{"compound": "Mg2AgGa8", "space_group": "Cmmm", "system": "Sn(Ga) (site 3 of 3), 1-in-24 replacement", "method": "r²SCAN", "density of states within about 0.4 eV of the Fermi energy [states/eV per atom]": 0.331}
{"compound": "Sc2ZrZn", "space_group": "P4/mmm", "method": "SevenNet-l3i5 (machine-learned potential)", "remark": "without LO-TO splitting", "ω_max(Γ) [1/cm]": 170}